{"compound": "gas-phase reaction PtCl2(cod) → PtCl(cod) + Cl", "system": "cod: 1,5-cyclooctadiene", "method": "PBE0-D3(BJ)", "R(Pt-Cl_LG) in the reactant, LG = leaving group [Å]": 2.287, "total Mayer-Wiberg bond order to the leaving ligand": 0.53, "relaxed force constant of the dissociating bond [N/m]": 216, "sum of Bader atomic charges over the leaving ligand in the reactant [e]": -0.49, "ΔE_elec for dissociation into unrelaxed fragments [kJ/mol]": 382}